formula & symmetry & system & method & remark & result & experimental value \\
\hline
Pd2CuIn4 & R-3m & - & r2SCAN+SOC & doubtful: it includes the strain energy of another functional's geometry & heat of formation -0.31 eV/atom & - \\
cubic TaNiAgAl & F4̄3m, #216 & Co substituting for Ni (CoNi), 1 out of 8 & MACE-MPA-0 (machine-learned potential) & - & energy of substitution 0.13 eV & - \\
tetragonal VWGe₄(110) slab & P4/mmm, #123 & 9.3 Å thick & DFT-r2SCAN & - & electron work function 4.33 eV & - \\
orthorhombic Tl₂HgSe₂ & Pbam, #55 & - & DFT-PBEsol & - & hole eff. mass (directional harmonic avg.) 0.965 m0; G_Hill 6.80 GPa; Young's modulus E in the Hill approximation 18.28 GPa; Poisson's ratio (Voigt–Reuss–Hill average) 0.344; polycrystalline longitudinal sound velocity 1.807 km s⁻¹; polycrystalline transverse sound velocity 0.882 km s⁻¹ & - \\
orthorhombic SrAu₂Zn₂ & Cmme, #67 & Ag substituting for Zn (AgZn) (4-fold site), 1 out of 12 & DFT-PBEsol & - & DOS near EF (about ±0.4 eV) 0.415 states/eV per atom & - \\
LaPdGe₂Si & - & slab model of the (100) surface, ca. 11 Å thick, in the ordered crystal's own setting, outermost La sites occupied by Pr & DFT-PBEsol & - & average nearest-neighbour interatomic distance 2.569 angstrom; vertical height h between the lowest and highest atoms 9.130 angstrom; nearest-neighbour distance from a substitution site to the rest of the slab 3.015 angstrom & - \\
orthorhombic Sc₄GeTe₃ & Cmmm, #65 & In substituting for Ge (InGe), 1 out of 4 & DFT-r2SCAN & - & energy of substitution 1.55 eV & - \\
tetragonal AgIn₃P₂Se₂ & P4̄m2, #115 & Pb substituting for In (PbIn) (next to 4 P), 1 out of 12 & r2SCAN+rVV10 & - & calculated electronic gap between occupied and empty levels 0.000 eV & - \\
FeRh2Al8 & - & (001) film, about 11 Å thick (on the ordered crystal's own axes), with Ga for the outermost Al & DFT-PBEsol & - & average nearest-neighbour interatomic distance 2.478 angstrom; vertical height h between the lowest and highest atoms 9.340 angstrom; nearest-neighbour distance from a substitution site to the rest of the slab 2.564 angstrom & - \\
cubic Cu₃FeSe₄ & P4̄3m, #215 & - & PBEsol+DMFT & - & largest paramagnetic-state d-shell local moment at long times 2.341 Bohr magnetons; highest instantaneous on-site magnetic moment of the d electrons 2.688 Bohr magnetons & - \\
tetragonal TiRhCu(110) slab & I4mm, #107 & 8.9 Å thick & vdW-DF3-opt2 & - & calculated Eg 0.00 eV & - \\
trigonal LaAlSi₂(112̄0) slab & P3̄m1, #164 & 4.2 Å thick & DFT-HSE06 & - & electron work function 3.81 eV & - \\
monoclinic Cs₂PbTe₂ & C2/c, #15 & I substituting for Te (ITe), 1 out of 12 & DFT-HSE06 & - & calculated widest band gap in the vicinity of the Fermi level 0.872 eV; calculated electronic gap between occupied and empty levels 0.872 eV; net μ_spin per cell 1 Bohr magnetons; largest local magnetic moment (spin contribution) 0.283 Bohr magnetons & - \\
Co2ZrSi2 & I4/mmm & - & DFT-r2SCAN & - & a 3.718 angstrom; lattice parameter c 9.605 angstrom & - \\
hexagonal Ti₄AuC₂As & P6̄m2, #187 & Cu substituting for Au (CuAu), 1 out of 4 & DFT-r2SCAN & - & DOS near EF (about ±0.4 eV) 0.617 states/eV per atom & - \\
tetragonal NiAu₂Zn₃ & P4/mmm, #123 & - & DFT-r2SCAN & - & mean atomic volume 14.3 A^3/atom & - \\
Fe3Ir & Pmmn & - & WC & - & DOS near EF (about ±0.2 eV) 1.237 states/eV per atom; largest local magnetic moment (spin contribution) 0.000 Bohr magnetons & - \\
tetragonal Mg₃Sc₁₂Zr & P4/mmm, #123 & Cd substituting for Sc (CdSc) (site 2 of 5), 1 out of 24 & DFT-HSE06 & - & DOS near EF (about ±0.4 eV) 1.050 states/eV per atom & - \\
monoclinic Cs₂SiS₃ & C2/m, #12 & neutral antisite S on the Si sublattice (SSi), 36-atom supercell, referenced to the pure elements & PET-OMat-S (machine-learned potential) & - & ΔEf 3.69 eV & - \\
o-hafnium(IV) oxide & Pca2₁, #29 & H substituting for O (HO) (4-fold site), x_H = 12.5% & HISS & - & calculated widest band gap in the vicinity of the Fermi level 3.926 eV; calculated electronic gap between occupied and empty levels 1.205 eV; net μ_spin per cell 1 Bohr magnetons; largest local magnetic moment (spin contribution) 0.087 Bohr magnetons & undoped HfO2 (phase not stated): band gap 5.8 eV (approximate value) \\
CaYO2Cl & C2/m & - & DFT-r2SCAN & doubtful & hole eff. mass (directional harmonic avg.) 1.818 m0 & - \\
ZnMn3O7 & R-3 & neutral Mn-on-Zn antisite, 44-atom cell & DFT-HSE06 & not the ground state & calculated widest band gap in the vicinity of the Fermi level 2.560 eV; calculated electronic gap between occupied and empty levels 2.560 eV; net μ_spin per cell 41 Bohr magnetons; largest local magnetic moment (spin contribution) 4.145 Bohr magnetons & - \\
rhombohedral ordered Sc₀.₂In₀.₆Ga₀.₂N(112̄0) slab & R3m, #160 & 6.9 Å thick & DFT-PBEsol & - & calculated Eg 0.89 eV & - \\
monoclinic Ho₂CP₂O₂ & C2/m, #12 & - & DFT-PBEsol & - & mean atomic volume 16.9 A^3/atom & - \\
Pt2Al3 & P-3m1 & Pb substituting for Pt, 1 in 18 & DFT-r2SCAN & doubtful & energy of substitution 4.74 eV & - \\
perovskite LuGaO3 & Pnma & (100) surface, 8.3 Å film & HISS & doubtful: it includes the strain energy of another functional's geometry & surface energy σ 1.50 J/m2 & - \\
BaAu2AgGa & I-4m2 & - & DFT-r2SCAN & - & DOS near EF (about ±0.4 eV) 0.403 states/eV per atom & - \\
Ti6ZnSn & P4/mmm & - & MACE-MPA-0 (machine-learned potential) & - & mean atomic volume 17.1 A^3/atom & - \\
Mn₂Ir & - & slab model of the (010) surface, approximately 7 Å thick, with Ru on the outermost Ir sites & DFT-PBEsol & doubtful & net spin moment 1.09 μB/atom & - \\
MgAgCl3 & P21/m & (110) surface, 13.1 Å film & DFT-PBEsol & - & surface energy σ 0.20 J/m2 & - \\
rhombohedral Mn₂Fe₅Co & R3m, #160 & Ni substituting for Fe (NiFe) (site 5 of 5), x_Ni = 20% & optB88-vdW & - & DOS near EF (about ±0.4 eV) 1.633 states/eV per atom & - \\
orthorhombic MnAl₆ & Cmcm, #63 & W substituting for Mn (WMn), 1 out of 4 & DFT-r2SCAN & - & energy of substitution 0.72 eV & - \\